amorphous InGaZnO4, O atom (neighbours Ga at 1.83 Å (which has 4 O), Ga at 1.89 Å (4 O), In at 2.16 Å (6 O)), defect-free, quenched sample 5, 1 eV broadening, energy scale calibrated to ZnO's measured peak by r²SCAN with half a core hole (remark: not checked against measurements; a learned potential made the glass) => peak absorption cross section at the oxygen K edge (1st peak out of 4) 0.85 Mb, O K-edge XAS peak cross-section (peak 2 of 4) 1.10 Mb, O K-edge XAS peak height (absolute cross section, 3rd of 4 peaks) 0.93 Mb, oxygen K-edge X-ray absorption cross section at peak 4 of 4 0.40 Mb
a-InGaZnO (In:Ga:Zn = 3:1:1), O atom (neighbours In at 2.06 Å (which has 5 O), In at 2.09 Å (5 O), In at 2.15 Å (5 O)), defect-free, melt-quenched sample 1, broadened by 1 eV, energy scale aligned to the experimental peak of ZnO by r²SCAN with half a core hole (remark: not checked against measurements; a learned potential made the glass) => σ_abs at the only O K-edge peak 1.26 Mb
a-InGaZnO (In:Ga:Zn = 4:2:3), O atom (neighbours Zn at 1.95 Å (which has 5 O), In at 2.14 Å (5 O), In at 2.26 Å (5 O), In at 2.28 Å (5 O)), defect-free, melt-quenched sample 3, broadened by 1 eV, energy scale aligned to the experimental peak of ZnO by LAK with a full core hole on r²SCAN geometries (remark: not checked against measurements; a learned potential made the glass) => peak absorption cross section at the oxygen K edge (1st peak out of 4) 0.96 Mb, O K-edge XAS peak cross-section (peak 2 of 4) 1.03 Mb, O K-edge XAS peak height (absolute cross section, 3rd of 4 peaks) 0.75 Mb, oxygen K-edge X-ray absorption cross section at peak 4 of 4 0.44 Mb
a-InGaZnO (In:Ga:Zn = 10:1:1), O atom (neighbours Zn at 2.04 Å (which has 5 O), In at 2.08 Å (5 O), In at 2.09 Å (6 O)), quenched structure 3 without defects, reorganized into a lower-energy form, spectrum broadened by 1 eV, energy scale aligned using the measured ZnO peak by LAK with a full core hole on r²SCAN geometries (remark: not checked against measurements; a learned potential made the glass) => peak absorption cross section at the oxygen K edge (1st peak out of 3) 0.62 Mb, O K-edge XAS peak cross-section (peak 2 of 3) 0.64 Mb, O K-edge XAS peak height (absolute cross section, 3rd of 3 peaks) 0.77 Mb
Ga2O3 in the amorphous state, O atom (neighbours Ga at 1.87 Å (which has 4 O), Ga at 1.91 Å (4 O), Ga at 1.94 Å (4 O); 2.06 Å from the defect) at an O vacancy (charge +2; the missing O was bonded to 3 Ga; nearest metals Ga at 1.9 Å, Ga at 2.0 Å, Ga at 2.1 Å, Ga at 2.7 Å and Ga at 2.9 Å), smeared by 1 eV, energy axis anchored to the peak position measured for ZnO by LAK with a full core hole on r²SCAN geometries (remark: not checked against measurements; a learned potential made the glass) => peak absorption cross section at the oxygen K edge (1st peak out of 2) 1.30 Mb, O K-edge XAS peak cross-section (peak 2 of 2) 0.84 Mb
a-InGaZnO (In:Ga:Zn = 2:1:2), O atom (neighbours Ga at 2.01 Å (which has 6 O), In at 2.17 Å (6 O), Zn at 2.22 Å (5 O), In at 2.26 Å (5 O)), defect-free, melt-quenched sample 4, broadened by 1 eV, energy scale aligned to the experimental peak of ZnO by r²SCAN with half a core hole (remark: not checked against measurements; a learned potential made the glass) => peak absorption cross section at the oxygen K edge (1st peak out of 3) 1.15 Mb, O K-edge XAS peak cross-section (peak 2 of 3) 0.97 Mb, O K-edge XAS peak height (absolute cross section, 3rd of 3 peaks) 0.42 Mb
a-InGaZnO (In:Ga:Zn = 5:1:3), O atom (of a hydroxyl; neighbours In at 2.18 Å (which has 6 O), Zn at 2.20 Å (6 O), In at 2.25 Å (6 O); H at 0.978 Å; 0.98 Å from the defect) at interstitial H (charge +1; as a hydroxyl; nearest metals In at 2.6 Å, Zn at 2.6 Å, In at 2.6 Å, In at 2.6 Å and In at 2.7 Å), smeared by 1 eV, energy axis anchored to the peak position measured for ZnO by LAK with a full core hole on r²SCAN geometries (remark: not checked against measurements; a learned potential made the glass) => peak absorption cross section at the oxygen K edge (1st peak out of 2) 1.34 Mb, O K-edge XAS peak cross-section (peak 2 of 2) 0.79 Mb
amorphous In-Ga-Zn oxide (In:Ga:Zn = 1:2:1), O atom (of a hydroxyl; neighbours Ga at 2.03 Å (which has 5 O), Ga at 2.05 Å (5 O), Zn at 2.22 Å (5 O); H at 0.981 Å; 0.98 Å from the defect) at interstitial H (charge +1; as a hydroxyl; nearest metals Ga at 2.4 Å, Ga at 2.4 Å, Zn at 2.4 Å, Ga at 2.7 Å and Zn at 2.9 Å), 1 eV broadening, energy scale calibrated to ZnO's measured peak by r²SCAN with a full core hole (remark: not checked against measurements; a learned potential made the glass) => peak absorption cross section at the oxygen K edge (1st peak out of 3) 1.24 Mb, O K-edge XAS peak cross-section (peak 2 of 3) 0.93 Mb, O K-edge XAS peak height (absolute cross section, 3rd of 3 peaks) 1.03 Mb
a-InGaZnO (In:Ga:Zn = 3:1:2), O atom (neighbours Zn at 1.96 Å (which has 5 O), In at 2.05 Å (5 O), In at 2.07 Å (5 O)), defect-free, melt-quenched sample 4, broadened by 1 eV, energy scale aligned to the experimental peak of ZnO by LAK with a full core hole on r²SCAN geometries (remark: not checked against measurements; a learned potential made the glass) => peak absorption cross section at the oxygen K edge (1st peak out of 4) 0.62 Mb, O K-edge XAS peak cross-section (peak 2 of 4) 0.83 Mb, O K-edge XAS peak height (absolute cross section, 3rd of 4 peaks) 0.62 Mb, oxygen K-edge X-ray absorption cross section at peak 4 of 4 0.43 Mb